yttrium nickel silicide (YNi4Si) (space group Cmmm), axes labelled so that a is shorter than b; r2SCAN meta-GGA (remark: not checked against measurements); PDOS_Si-s(EF)/ΣPDOS(EF): 1 %; Si-p fraction of the projected DOS at the Fermi energy: 10 %